- Pb3SnSe4 (I4/mmm), neutral H interstitial, 32-atom cell, from the pure elements: HSE06 (remark: doubtful) formation energy 1.33 eV
- AlGaTeSe4 (I-4): PBEsol+D3(BJ) transverse speed of sound in a polycrystal 2.272 km/s, elastic Debye temperature 259.4 K
- La2PAs (R-3m), (11-20) surface, 4.3 Å film: r2SCAN calculated smallest direct gap 1.395 eV
- Ni7Zn3 (C2/m): HSE12s largest spin moment on one atom 0.973 μB
- Hf$_2$WAlGa$_2$ (C2/m): LDA (remark: doubtful: it includes the strain energy of another functional's geometry) formation energy -0.35 eV/atom
- HfTa$_2$Nb$_2$, slab cut parallel to the (0001) plane, around 10 Å in thickness, indices relative to the ordered structure's axes, outermost Ta exchanged for V: HSE06 density of states within about 0.2 eV of the Fermi level 0.663 states/eV per atom, spin polarisation near the Fermi level -15.70 %, largest spin moment on one atom 2.344 μB
- BaHfP$_2$ (R$\bar{3}$m), (11$\bar{2}$0) facet, film 3.9 angstroms in thickness: HSE06 calculated smallest direct gap 1.763 eV
- NaLiMnI$_4$ (I$\bar{4}$): vdW-DF-C09 hole mass (harmonic mean over directions) 1.213 m_e, largest spin moment on one atom 4.440 μB